Computed values

Task: estimate the r2SCAN result for Ti₆RuTe₂ in P6̄2m.
Answer: elastic constant C11 208 GPa, elastic constant C12 111 GPa, elastic constant C13 87.1 GPa, elastic constant C33 187 GPa and elastic constant C44 72.7 GPa

Q: What does r2SCAN give for Mg₃HfIn₄ in I4/mmm?
A: The elastic constant C11 is 99.7 GPa, the elastic constant C12 is 31.8 GPa, the elastic constant C13 is 47.1 GPa, the elastic constant C33 is 96.9 GPa, the elastic constant C44 is 15.6 GPa and the elastic constant C66 is 40.7 GPa.

Q: What does r2SCAN give for Mg₂RhTe in Cmcm?
A: The elastic constant C11 is 128 GPa, the elastic constant C12 is 39.5 GPa, the elastic constant C13 is 32.7 GPa, the elastic constant C22 is 120 GPa, the elastic constant C23 is 41.1 GPa and the elastic constant C33 is 145 GPa.

Task: estimate the r2SCAN result for Pb₂(PO₄)I in P2₁/c.
Answer: elastic constant C11 33.1 GPa, elastic constant C12 15.2 GPa, elastic constant C13 16.0 GPa, elastic constant C22 67.7 GPa, elastic constant C23 34.1 GPa and elastic constant C33 43.4 GPa

Q: What does r2SCAN give for Ca₃GaSn₃ in C2/m?
A: The elastic constant C46 is -9.9 GPa.

Q: What does r2SCAN+rVV10 give for RhSbS₄ in C2/m?
A: The elastic constant C44 is 67.9 GPa, the elastic constant C55 is 18.0 GPa, the elastic constant C66 is 11.5 GPa, the elastic constant C15 is -1.8 GPa, the elastic constant C25 is -3.0 GPa and the elastic constant C35 is -26.7 GPa.

Q: What does r2SCAN+U give for ZnCoP2O7 in P-1?
A: The elastic constant C11 is 224 GPa, the elastic constant C12 is 84.7 GPa, the elastic constant C13 is 27.2 GPa, the elastic constant C22 is 218 GPa, the elastic constant C23 is 41.3 GPa and the elastic constant C33 is 95.1 GPa.

Q: What does r2SCAN+rVV10 give for Ag3Hg2In3Te8 in P-4?
A: The elastic constant C11 is 55.0 GPa, the elastic constant C12 is 38.9 GPa, the elastic constant C13 is 39.2 GPa, the elastic constant C33 is 54.3 GPa, the elastic constant C44 is 19.4 GPa and the elastic constant C66 is 19.4 GPa.

Task: estimate the r2SCAN result for Pd₂B in Pnnm.
Answer: elastic constant C44 55.3 GPa, elastic constant C55 41.5 GPa and elastic constant C66 97.6 GPa

Q: What does r2SCAN give for Ba₂Pt₂Ga₃Sn in Cm?
A: The elastic constant C46 is 0.7 GPa.

Task: estimate the r2SCAN result for NaInF4 in P31.
Answer: elastic constant C11 95.8 GPa, elastic constant C12 35.4 GPa, elastic constant C13 40.7 GPa, elastic constant C33 87.7 GPa, elastic constant C44 31.7 GPa and elastic constant C14 -1.2 GPa

Task: estimate the r2SCAN result for Eu2O3 in C2/m.
Answer: elastic constant C46 5.0 GPa